Computed values

Task: estimate the DFT (r2SCAN) result for K5La4Si4O16F [I-4].
Answer: vibrational frequency with the highest IR intensity 879 cm-1, IR intensity of the most intense mode 3079 km/mol, infrared intensity sum 18899 km/mol and maximum polar LO phonon wavenumber 982 cm-1

Q: What does r2SCAN+rVV10 and r2SCAN give for Zn2SnSe4 [I-4]?
A: The vibrational frequency with the highest IR intensity is 185 cm-1, the IR intensity of the most intense mode is 316 km/mol, the infrared intensity sum is 1152 km/mol and the maximum polar LO phonon wavenumber is 260 cm-1.

Q: What does DFT (r2SCAN) give for LaZn3As3 [Pnma]?
A: The vibrational frequency with the highest IR intensity is 168 cm-1, the IR intensity of the most intense mode is 431 km/mol, the infrared intensity sum is 2537 km/mol and the maximum polar LO phonon wavenumber is 242 cm-1.

Q: What does r2SCAN+rVV10 and r2SCAN give for Ba2ZnSb2 [Ibam]?
A: The vibrational frequency with the highest IR intensity is 138 cm-1, the IR intensity of the most intense mode is 238 km/mol, the infrared intensity sum is 1009 km/mol and the maximum polar LO phonon wavenumber is 166 cm-1.